## α-cristobalite SiO2(101) surface with a single-silanol density of 4.9 nm⁻², reaction O-H* + SiMe3(NMe2) + H2O → O-SiMe3* + HNMe2 + H2O (first ligand exchange), 1.63 nm² cell
r2SCAN+rVV10 results
d_Si-O (new bond, final state): 1.67 Å